Formula, Space group, System, Theory, Remark, Surface energy [J m⁻²]
orthorhombic Ti2Co3Al (100), "Cmmm, orthorhombic", 4.1 Å film, r²SCAN+rVV10, doubtful: it includes the strain energy of another functional's geometry, 2.62
orthorhombic BaGa2Ge2 (010), "Cmcm, orthorhombic", 10.7 Å film, HSEsol, doubtful: it includes the strain energy of another functional's geometry, 0.79
Rh2Pt, Pnma, "(100) surface, 8.1 Å film", r²SCAN, -, 2.48
rhombohedral LaPt4CuGa2 (11-20), "R-3m, rhombohedral", 10.6 Å film, PBEsol, -, 1.43
rhombohedral NaCd4P3 (11-20), "R-3m, rhombohedral", 10.8 Å film, TM, doubtful: it includes the strain energy of another functional's geometry, 0.65
rhombohedral NaLi4NBr2 (11-20), "R-3m, rhombohedral", 9.5 Å film, r²SCAN+D3(BJ)-ATM, -, 0.46
trigonal In2Ga2PSb3 (11-20), "P3m1, trigonal", 4.3 Å film, r²SCAN, -, 0.39
tetragonal TiTa (100), "P4/nmm, tetragonal", 8.2 Å film, SG4, -, 2.22
hexagonal Mg3Y3AuCu2 (10-10), "P-62m, hexagonal", 6.4 Å film, HSE12, doubtful: it includes the strain energy of another functional's geometry, 1.24
tetragonal KCaAs (100), "P4/nmm, tetragonal", 5.1 Å film, PET-OMAD-S (machine-learned potential), -, 0.41
hexagonal InSn3 (11-20), "P-6m2, hexagonal", 8.2 Å film, r²SCAN, doubtful: it includes the strain energy of another functional's geometry, 0.34
hexagonal Yb3AuIn3Ge2 (10-10), "P-62m, hexagonal", 6.3 Å film, r²SCAN, -, 0.99
tetragonal BSi2As (110), "I-42d, tetragonal", 7.2 Å film, PET-MAD-S 1.6 (machine-learned potential), -, 1.56
hexagonal Mg4Pt2InAl (11-20), "P-6m2, hexagonal", 9.0 Å film, PBEsol, -, 1.09
Ni8N, Fm-3m, "(111) surface, 8.2 Å film", MACE-MPA-0 (machine-learned potential), -, 2.44
orthorhombic NbW3Mo (010), "Fmm2, orthorhombic", 6.7 Å film, PBEsol, -, 3.38
tetragonal IrRhCo2 (100), "I-4m2, tetragonal", 5.4 Å film, HSE06, doubtful: it includes the strain energy of another functional's geometry, 1.93
orthorhombic CdZnS2 (110), "Pmc21, orthorhombic", 6.8 Å film, PBEsol, -, 0.40
tetragonal BaCdAsF (100), "P4/nmm, tetragonal", 8.8 Å film, PET-MAD-S 1.6 (machine-learned potential), -, 0.68
MgLaGa2Al, I-4m2, "(100) surface, 10.8 Å film", MACE-MPA-0 (machine-learned potential), -, 0.97
rhombohedral Li3CuCl4 (11-20), "R3m, rhombohedral", 5.7 Å film, PBEsol, -, 0.20
tetragonal Ru2CoNi2Al5 (110), "P4mm, tetragonal", 6.2 Å film, HSEsol, doubtful: it includes the strain energy of another functional's geometry, 2.40
rhombohedral TiMoC2 (10-10), "R-3m, rhombohedral", 3.5 Å film, r²SCAN, -, 2.79
hexagonal Ti2Si (10-10), "P63/mmc, hexagonal", 3.8 Å film, HSEsol, doubtful: it includes the strain energy of another functional's geometry, 2.65